Crystal & Symmetry & Functional & Formation enthalpy [eV per atom] \\
\hline
RbMgSb & P4/nmm & r²SCAN & -0.73 \\